Formula; Symmetry; Method; Total magnetic moment per atom [μB/atom]
wurtzite lithium chloride; -; HSE06; 0.00
Ca2SnO4 (dicalcium stannate); Pbam; r2SCAN+rVV10; 0.00
magnesium zinc manganese oxide (Mg6ZnMnO8); P4/mmm; HSE06; 0.00
Cu8Cd3PdSn4Te8Se8; Imm2; r2SCAN+rVV10; 0.00
hafnium gallium nitride (Hf4GaN2); Cmcm; r2SCAN; 0.00
CdZn4S5; I-4; r2SCAN; 0.00
calcium manganese iridium oxide (Ca3Mn2Ir2O12); P1; r2SCAN; 0.11
scandium hafnium nitride (Sc5HfN4); C2/m; PBEsol; 0.00
Ga3AsTe2Se; Cm; r2SCAN+rVV10; 0.00
Hf7ZrC4N16; P3m1; r2SCANh; 0.00
Th3B2N3; Cmmm; r2SCAN; 0.00
Ga4As2O9; Pbam; r2SCAN; 0.00